First-principles data

Y2GeBr2 (R-3m) by rVV10 => stiffness matrix element C33 38.32 GPa, stiffness matrix element C44 11.73 GPa, Poisson's ratio (Voigt–Reuss–Hill average) 0.260
IrRuCu2Al4 (Cmm2) by DFT (r2SCAN) => ρ_calc 8.293 g/cm3, mean nearest-neighbor separation 2.544 Å, lattice parameter along the a axis 5.079 Å, b 8.091 Å, unit cell dimension c 5.149 Å, mean distance d_avg of the 14 nearest atoms from the Ru site 2.753 Å